DFT results

We ran GGA-PBEsol on HgAg₂GeS₄ (I4̄2m) and found that its Voigt–Reuss–Hill shear modulus is 17.43 GPa, its VRH-averaged elastic modulus E is 48.04 GPa, its C11 is 78.72 GPa, its C12 is 58.44 GPa, its C13 is 58.98 GPa and its C33 is 81.47 GPa.

We ran AM05 on Sc2NS (R3m) and found that its cell volume per atom is 14.1 A^3/atom.

We ran HSE06 on LaPtGe₂Sn (I4mm) and found that its cell volume per atom is 22.0 A^3/atom.

When RbHS (Cmcm) (+1% biaxial strain in the (001) plane) is calculated with LDA, the cell volume per atom is 23.2 A^3/atom.